We ran rev-vdW-DF2 on a MoSSe homobilayer with atomic sequence Se-Mo-S-S-Mo-Se from the bottom, on the sliding pathway from AbA BcB to AbA CaC (out-of-plane pressure of 4 GPa, stacking labeled bottom to top, anions in uppercase) (remark: not checked against measurements; sensitive to the choice of valence shells) and found that its energy of a shear domain wall (Frenkel-Kontorova model) is 1.466 eV/nm, its energy of a tensile domain wall (Frenkel-Kontorova model) is 2.352 eV/nm and its width of a tensile domain wall (Frenkel-Kontorova model) is 3.86 nm.
We ran r2SCAN+rVV10 on the band of the rock of BH2 bonded to two Ge (mixed with the twist of BH2 bonded to two Ge; one mode per cell) at the reacting site after the step B2H6(g) → BH3* + BH3(g) (at two bonded surface atoms (bare Ge and bare Ge)) on otherwise H-terminated Si(110) (cell covering 1.3 square nanometres) (remark: the product may have lower forms) and found that its share of the named motion in the band is 58 %.
We ran rev-vdW-DF2 on subsurface N interstitial at the Si-terminated ZrSi₂(021) surface (axes c < a < b, the most weakly bound atom of an adsorbed layer of 9.8 N atoms/nm² (6 per cell), with the others left on the surface, most stable site 2.58 to 5.16 Å deep) (remark: the layer reconstructs the surface, and other reconstructions may be lower) and found that its largest displacement of a host atom (in the cell, from all its N atoms together) is 1.24 Å and its strain energy of the host lattice (in the cell, from all its N atoms together) is 4.95 eV.
We ran r2SCAN+rVV10 on rev-vdW-DF2 geometries on an ordered monolayer of the sulfonic acid C6H6O3S (R-SO3H → RSO3* + H*, R = phenyl, H* on a surface anion) on unfunctionalized AlN(101̄0) (packing density 4.32 molecules/nm², 2 per supercell) (remark: not checked against measurements) and found that its reaction energy per molecule (from the uncoated surface and the gas, negative if favourable) is -4.91 eV.
When a Co_Ge center in tetragonal GeO₂ (charge -2, spin 3/2, about D2h symmetry, nucleus: O with 2 Ge at 1.81 Å and 1 Co at 2.01 Å, 2.01 Å from the atom with the most spin, mean of 2 alike) is calculated with DD-PBE0 on HSE06 geometries, the isotropic ¹⁷O hyperfine coupling a is -21.9 MHz, the axial ¹⁷O hyperfine coupling b (A∥ = a + 2b) is -1.94 MHz, the quadrupole coupling eQVzz/h of ¹⁷O is 6.78 MHz and the net spin on the atom (in its Voronoi cell) is 0.041 electrons.
We ran LAK on r2SCAN+rVV10 geometries on γ-InSe:As (R3m) with 3.12% of Se replaced by As (5.3 × 10^20 cm^-3) (bulk vdW solid, neutral dopant array, 3-fold In-coordinated site in the lower half of the layer (z), undoped-host lattice parameters from r2SCAN+rVV10, site point group 3m, SOC off) (remark: not checked against measurements; another form is close in energy, and other methods may prefer it) and found that its Fermi level below the valence band edge (undoped host with as many holes in rigid bands) is 0.310 eV and its density of states at the Fermi level (undoped host with as many holes in rigid bands) is 2.9e+21 per eV per cm³.
When the reaction O-H* + TaCl5 → O-TaCl4* + HCl (first ligand exchange) on hydroxylated monoclinic ZrO2(-111), with 4.5 bridging OH per nm² (1.33 nm² cell) is calculated with RPBE//r2SCAN+rVV10 (remark: not checked against measurements; a more strongly bound state lies off this path), the adsorption energy before reaction (negative if bound) is -0.91 eV.
When the reaction Si2H6* → SiH3SiH2* + H* on Si-terminated CoSi2(111) precovered with 5.4 SiCl per nm² (1.12 nm² cell) is calculated with r2SCAN+rVV10//rev-vdW-DF2 (remark: the same calculation in rev-vdW-DF2 missed its lab check on clean surfaces' barriers; an adsorbed state may be short-lived), the reverse activation barrier from the separately adsorbed products is 1.60 eV.